Q: What does HSE06 on r2SCAN geometries give for an O atom (bonded to 4 In; 2.74 Å from the defect) at an O vacancy holding two H (charge +2; as one H on metal and a hydroxyl; the missing O was bonded to 4 In; nearest metals In at 2.0 Å, In at 2.3 Å, In at 2.4 Å, In at 2.9 Å and In at 4.0 Å) in amorphous form of In₂O₃ (remark: such values missed their lab check; a learned potential made the glass)?
A: The C_Q (e²qQ/h) of ¹⁷O is 1.98 MHz.

Task: estimate the r2SCAN result for an O atom (bonded to 3 In and 1 Zn; 2.68 Å from the defect) at an O vacancy (charge +2; the missing O was bonded to 4 In; nearest metals In at 2.1 Å, In at 2.3 Å, In at 2.5 Å, In at 2.6 Å and In at 3.3 Å) in amorphous In-Zn oxide (In:Zn = 2:1) (remark: such values missed their lab check; a learned potential made the glass).
Answer: C_Q (e²qQ/h) of ¹⁷O 4.76 MHz and quadrupolar asymmetry 0.30

Task: estimate the HSE06 on r2SCAN geometries result for an O atom (bonded to 3 In and 1 Zn; 3.98 Å from the defect) at interstitial H (charge -1; as a hydroxyl; nearest metals Ga at 2.5 Å, Ga at 2.5 Å, In at 2.6 Å, In at 2.7 Å and In at 2.8 Å) in amorphous indium gallium zinc oxide with an atomic ratio of In:Ga:Zn = 4:1:1 (remark: such values missed their lab check; a learned potential made the glass; the structure isn't a minimum in HSE06; metals trap two of the electrons, and in HSE06 such forms are almost never as stable as charge +1).
Answer: C_Q (e²qQ/h) of ¹⁷O -2.19 MHz

Task: estimate the r2SCAN result for an O atom (bonded to 1 In and 3 Ga; 2.70 Å from the defect) at an O vacancy holding one H (charge -1; as H on metal; the missing O was bonded to 3 Ga; nearest metals Ga at 1.9 Å, Ga at 2.2 Å, Ga at 2.5 Å, Ga at 2.5 Å and Ga at 2.9 Å) in amorphous InGaO_x (In/Ga = 1/2) (remark: such values missed their lab check; a learned potential made the glass; metals trap two of the electrons, and in HSE06 such forms are almost never as stable as charge +1; includes a lasting rearrangement of the glass).
Answer: C_Q (e²qQ/h) of ¹⁷O 3.70 MHz and quadrupolar asymmetry 0.60

Task: estimate the HSE06 on r2SCAN geometries result for an O atom (bonded to 1 Ga and 4 Zn; 2.95 Å from the defect) at an O vacancy (charge +2; the missing O was bonded to 1 In, 1 Ga and 2 Zn; nearest metals Zn at 2.1 Å, Zn at 2.3 Å, In at 2.4 Å, Ga at 2.4 Å and Zn at 3.3 Å) in amorphous In-Ga-Zn oxide (In:Ga:Zn = 2:1:3) (remark: such values missed their lab check; a learned potential made the glass).
Answer: C_Q (e²qQ/h) of ¹⁷O -1.46 MHz

Task: estimate the HSE06 on r2SCAN geometries result for an O atom (bonded to 2 Ga and 1 Zn; 3.93 Å from the defect) at interstitial H (charge +1; as a hydroxyl; nearest metals Zn at 2.4 Å, Zn at 2.5 Å, Zn at 2.5 Å, Ga at 3.0 Å and Zn at 3.0 Å) in amorphous GaZnO_x (Ga/Zn = 1/1) (remark: such values missed their lab check; a learned potential made the glass).
Answer: C_Q (e²qQ/h) of ¹⁷O 5.48 MHz

Task: estimate the HSE06 on r2SCAN geometries result for an O atom (bonded to 2 In and 2 Ga; 2.65 Å from the defect) at an O vacancy holding one H (charge +1; as H on metal; the missing O was bonded to 1 In, 1 Ga and 2 Zn; nearest metals In at 2.0 Å, Zn at 2.1 Å, Zn at 2.3 Å, Ga at 2.5 Å and In at 3.6 Å) in amorphous indium gallium zinc oxide with an atomic ratio of In:Ga:Zn = 3:2:1 (remark: such values missed their lab check; a learned potential made the glass; includes a lasting rearrangement of the glass).
Answer: C_Q (e²qQ/h) of ¹⁷O 4.94 MHz

Q: What does HSE06 on r2SCAN geometries give for an O atom (bonded to 1 In and 2 Ga; 3.46 Å from the defect) at interstitial H (charge -1; as a hydroxyl; nearest metals Ga at 2.5 Å, Ga at 2.6 Å, In at 2.8 Å, Ga at 2.8 Å and Ga at 3.6 Å) in amorphous indium gallium zinc oxide with an atomic ratio of In:Ga:Zn = 1:4:1 (remark: such values missed their lab check; a learned potential made the glass; metals trap two of the electrons, and in HSE06 such forms are almost never as stable as charge +1)?
A: The C_Q (e²qQ/h) of ¹⁷O is 4.86 MHz.

Task: estimate the HSE06 on r2SCAN geometries result for an O atom (bonded to 1 In and 2 Ga; 2.53 Å from the defect) at interstitial H (charge +1; as a hydroxyl; nearest metals In at 2.7 Å, In at 2.7 Å, In at 2.8 Å, Ga at 3.0 Å and Ga at 3.4 Å) in amorphous InGaO_x (In/Ga = 1/1) (remark: such values missed their lab check; a learned potential made the glass).
Answer: C_Q (e²qQ/h) of ¹⁷O 6.10 MHz

Task: estimate the LAK on r2SCAN geometries result for an O atom (bonded to 2 In and 2 Zn; 3.64 Å from the defect) at interstitial H (charge -1; as H on metal; nearest metals Zn at 1.6 Å, Zn at 1.7 Å, In at 2.8 Å, Zn at 2.8 Å and Zn at 3.3 Å) in amorphous InZnO_x (In/Zn = 1/2) (remark: such values missed their lab check; a learned potential made the glass; usually not the lowest form at this charge).
Answer: C_Q (e²qQ/h) of ¹⁷O -1.65 MHz

Task: estimate the r2SCAN result for an O atom (bonded to 1 Ga and 3 Zn; to 1 Ga and 2 Zn without the defect; 2.70 Å from the defect) at an O vacancy holding two H (charge 0; as two H on metals; the missing O was bonded to 2 Ga and 1 Zn; nearest metals Zn at 1.7 Å, Ga at 2.3 Å, Ga at 2.3 Å, Zn at 3.4 Å and Ga at 3.4 Å) in amorphous GaZnO_x (Ga/Zn = 1/2) (remark: such values missed their lab check; a learned potential made the glass).
Answer: C_Q (e²qQ/h) of ¹⁷O 2.04 MHz and quadrupolar asymmetry 0.74

Task: estimate the HSE06 on r2SCAN geometries result for an O atom (bonded to 2 Ga and 1 Zn at 1.84 to 1.98 Å) in amorphous indium gallium zinc oxide with an atomic ratio of In:Ga:Zn = 1:3:2 (defect-free, quenched sample 8) (remark: such values missed their lab check; a learned potential made the glass).
Answer: C_Q (e²qQ/h) of ¹⁷O 5.89 MHz

Task: estimate the r2SCAN result for an O atom (bonded to 2 In and 2 Ga; 2.80 Å from the defect) at interstitial H (charge +1; as a hydroxyl; nearest metals Ga at 2.5 Å, In at 2.6 Å, Ga at 2.6 Å, Ga at 2.7 Å and In at 2.8 Å) in amorphous In-Ga oxide (In:Ga = 1:5) (remark: such values missed their lab check; a learned potential made the glass).
Answer: C_Q (e²qQ/h) of ¹⁷O -2.58 MHz and quadrupolar asymmetry 0.41

Q: What does LAK on r2SCAN geometries give for an O atom (bonded to 3 In; to 3 In and 1 Ga without the defect; 2.90 Å from the defect) at an O vacancy (charge 0; the missing O was bonded to 4 In; nearest metals In at 1.7 Å, In at 2.3 Å, In at 2.6 Å, In at 2.7 Å and Ga at 2.9 Å) in amorphous InGaO_x (In/Ga = 3/1) (remark: such values missed their lab check; a learned potential made the glass; it may ionize in a larger cell)?
A: The C_Q (e²qQ/h) of ¹⁷O is -2.95 MHz.

Task: estimate the r2SCAN result for an O atom (bonded to 3 Ga; 3.87 Å from the defect) at interstitial H (charge -1; as a hydroxyl; nearest metals Ga at 2.3 Å, Zn at 2.5 Å, Zn at 2.8 Å, Ga at 2.9 Å and In at 2.9 Å) in amorphous indium gallium zinc oxide with an atomic ratio of In:Ga:Zn = 2:3:1 (remark: such values missed their lab check; a learned potential made the glass; it may ionize in a larger cell; metals trap two of the electrons, and in HSE06 such forms are almost never as stable as charge +1).
Answer: C_Q (e²qQ/h) of ¹⁷O 5.94 MHz and quadrupolar asymmetry 0.29

Q: What does r2SCAN give for an O atom (bonded to 4 In; 3.40 Å from the defect) at interstitial H (charge -1; as a hydroxyl; nearest metals Ga at 2.5 Å, In at 2.6 Å, In at 2.7 Å, Zn at 2.8 Å and In at 2.8 Å) in amorphous In-Ga-Zn oxide (In:Ga:Zn = 3:1:1) (remark: such values missed their lab check; a learned potential made the glass; it may ionize in a larger cell; metals trap two of the electrons, and in HSE06 such forms are almost never as stable as charge +1)?
A: The C_Q (e²qQ/h) of ¹⁷O is -2.40 MHz and the quadrupolar asymmetry is 0.09.

Task: estimate the r2SCAN result for an O atom (bonded to 2 In and 1 Ga at 1.79 to 2.13 Å) in amorphous In-Ga oxide (In:Ga = 2:1) (defect-free, quenched sample 3) (remark: such values missed their lab check; a learned potential made the glass).
Answer: C_Q (e²qQ/h) of ¹⁷O 5.09 MHz and quadrupolar asymmetry 0.74

Q: What does r2SCAN give for an O atom (bonded to 2 Ga and 1 Zn; 2.86 Å from the defect) at an O vacancy (charge +2; the missing O was bonded to 2 Ga and 1 Zn; nearest metals Zn at 2.2 Å, Ga at 2.9 Å, Ga at 3.4 Å, Ga at 3.4 Å and Zn at 3.4 Å) in amorphous GaZnO_x (Ga/Zn = 2/1) (remark: such values missed their lab check; a learned potential made the glass; includes a lasting rearrangement of the glass; the sign means little, as η is near 1)?
A: The C_Q (e²qQ/h) of ¹⁷O is 3.82 MHz and the quadrupolar asymmetry is 0.92.

Q: What does r2SCAN give for an O atom (bonded to 1 Ga and 2 Zn; 3.34 Å from the defect) (the higher in coupling of 2 such) at interstitial H (charge +1; as a hydroxyl; nearest metals Zn at 2.4 Å, Ga at 2.5 Å, Zn at 2.6 Å, Zn at 2.6 Å and Zn at 2.8 Å) in amorphous Ga-Zn oxide (Ga:Zn = 1:5) (remark: such values missed their lab check; a learned potential made the glass; includes a lasting rearrangement of the glass)?
A: The C_Q (e²qQ/h) of ¹⁷O is 4.88 MHz and the quadrupolar asymmetry is 0.55.

Task: estimate the r2SCAN result for an O atom (bonded to 1 In and 3 Zn; 2.56 Å from the defect) at an O vacancy with one H 2.8 Å away (charge -1; as H on metal; the missing O was bonded to 2 In and 1 Zn; the metals nearest to the vacant site are In at 1.8 Å, Zn at 1.9 Å, In at 2.5 Å, Zn at 2.7 Å and In at 3.6 Å) in amorphous InZnO_x (In/Zn = 5/1) (remark: such values missed their lab check; a learned potential made the glass; it may ionize in a larger cell; metals trap two of the electrons, and in HSE06 such forms are almost never as stable as charge +1).
Answer: C_Q (e²qQ/h) of ¹⁷O 0.88 MHz and quadrupolar asymmetry 0.36

Task: estimate the LAK on r2SCAN geometries result for an O atom (of a hydroxyl; neighbours Ga at 1.86 Å (which has 4 O), Zn at 1.97 Å (4 O); H at 1.018 Å; 1.02 Å from the defect) at interstitial H (charge +1; as a hydroxyl; nearest metals Ga at 2.2 Å, Zn at 2.3 Å, Zn at 2.3 Å, Zn at 2.7 Å and Zn at 2.8 Å) in amorphous indium gallium zinc oxide with an atomic ratio of In:Ga:Zn = 1:3:6 (remark: such values missed their lab check; a learned potential made the glass; includes a lasting rearrangement of the glass).
Answer: C_Q (e²qQ/h) of ¹⁷O 5.77 MHz and quadrupolar asymmetry 0.18

Q: What does LAK on r2SCAN geometries give for an O atom (bonded to 2 In and 2 Zn; 3.21 Å from the defect) at an O vacancy with one H 4.6 Å away (charge -1; as H on metal; the missing O was bonded to 3 In and 1 Zn; the metals nearest to the vacant site are In at 1.7 Å, In at 2.3 Å, In at 2.5 Å, In at 2.5 Å and Zn at 3.5 Å) in amorphous InZnO_x (In/Zn = 1/1) (remark: such values missed their lab check; a learned potential made the glass; it may ionize in a larger cell; metals trap two of the electrons, and in HSE06 such forms are almost never as stable as charge +1; the sign means little, as η is near 1)?
A: The C_Q (e²qQ/h) of ¹⁷O is -1.21 MHz.

Q: What does LAK on r2SCAN geometries give for an O atom (bonded to 4 Zn; 3.35 Å from the defect) at interstitial H (charge +1; as a hydroxyl; nearest metals Zn at 2.4 Å, Zn at 2.5 Å, In at 2.6 Å, In at 2.9 Å and Zn at 2.9 Å) in amorphous InZnO_x (In/Zn = 1/3) (remark: such values missed their lab check; a learned potential made the glass; includes a lasting rearrangement of the glass)?
A: The C_Q (e²qQ/h) of ¹⁷O is 2.70 MHz.

Task: estimate the LAK on r2SCAN geometries result for an O atom (bonded to 3 In and 1 Ga; 2.83 Å from the defect) at an O vacancy holding two H (charge 0; as two H on metals; the missing O was bonded to 1 In and 2 Zn; nearest metals Zn at 2.0 Å, In at 2.0 Å, Zn at 2.3 Å, In at 3.2 Å and Ga at 3.5 Å) in amorphous indium gallium zinc oxide with an atomic ratio of In:Ga:Zn = 3:1:2 (remark: such values missed their lab check; a learned potential made the glass).
Answer: C_Q (e²qQ/h) of ¹⁷O 2.80 MHz

Task: estimate the HSE06 on r2SCAN geometries result for an O atom (bonded to 3 In and 1 Ga; 2.65 Å from the defect) at an O vacancy with one H 3.0 Å away (charge -1; as H on metal; the missing O was bonded to 1 In, 1 Ga and 1 Zn; the metals nearest to the vacant site are Zn at 1.6 Å, In at 2.0 Å, Ga at 2.5 Å, Zn at 3.1 Å and Zn at 3.5 Å) in amorphous phase of InGaZnO₄ (270 K/ps quench) (remark: such values missed their lab check; a learned potential made the glass; it may ionize in a larger cell; metals trap two of the electrons, and in HSE06 such forms are almost never as stable as charge +1; includes a lasting rearrangement of the glass).
Answer: C_Q (e²qQ/h) of ¹⁷O -2.96 MHz

Task: estimate the r2SCAN result for an O atom (bonded to 1 In and 3 Zn; 3.62 Å from the defect) at interstitial H (charge -1; as a hydroxyl; nearest metals Zn at 2.5 Å, Zn at 2.6 Å, Ga at 2.7 Å, In at 2.7 Å and In at 2.8 Å) in amorphous In-Ga-Zn oxide (In:Ga:Zn = 5:1:6) (remark: such values missed their lab check; a learned potential made the glass; it may ionize in a larger cell; metals trap two of the electrons, and in HSE06 such forms are almost never as stable as charge +1; includes a lasting rearrangement of the glass).
Answer: C_Q (e²qQ/h) of ¹⁷O -2.56 MHz and quadrupolar asymmetry 0.78